First-principles data

| Compound | Space group | measured | Functional | Result |
|---|---|---|---|---|
| LiFeIO6 | P312 | - | DFT-r2SCAN | largest local moment 1.64 μ_B |
| Yb2O3 | C2/m | Yb2O3 (Ia-3): ordered moment = 1.86 μB (for Yb, 1.25 K, site II) | DFT-r2SCAN | largest local moment 0.92 μ_B; μ0M 0.00 T; lowest energy among non-FM spin configurations, referenced to FM 0.0 meV per magnetic atom |